DFT results

crystal	symmetry	system	functional	result
Al2O3	Pbcn	H substituting for O (site 1 of 2), 1 in 24	HSE06	lattice parameter along the a axis 6.990 Å; b 4.848 Å; lattice constant c 4.917 Å; ΔV_atom/V_atom 0.726 %
GeSeTe	C2	-	PBEsol	lattice parameter along the a axis 11.70 Å; b 6.057 Å; lattice constant c 5.791 Å